Simulation summary

Q: What does r2SCANh give for CdCrF₆ (R3̄)?
A: The net spin moment is 0.25 μ_B/atom.

Task: estimate the rev-vdW-DF2 result for HfMoSe₆Zr (P312).
Answer: net spin moment 0.14 μ_B/atom